Calculated properties

The reaction SiH3CH3(g) → SiH2CH3* + H* (dissociative adsorption) at the two atoms of one dimer (bare Si and bare Si) on 3C-SiC(001)-2×1 with H on all other surface sites (1.52 nm² surface cell) was studied in r2SCAN+rVV10, where its d(Si–Si) at the TS (bond formed) equals 3.09 Å, its transition-state interatomic distance of the H–Si bond made in the reaction equals 1.57 Å, its transition-state interatomic distance of the Si–H bond broken in the reaction equals 1.84 Å and its lower bound on the imaginary vibrational wavenumber of the transition state equals 264 1/cm.